1. subsurface F_i in WSi2(112) (tetragonal, Si termination), 1.2 F atoms/nm², most stable site 2.15 to 4.3 Å deep: rev-vdW-DF2 (remark: metastable, as a structure with a displaced host atom lies lower) vibrational wavenumber of F in the frozen host (lowest of its three modes) 335 cm⁻¹, F local vibrational mode (LVM) frequency, middle of three, host frozen 367 cm⁻¹, highest of three vibrational eigenfrequencies with only the F atom free to move 383 cm⁻¹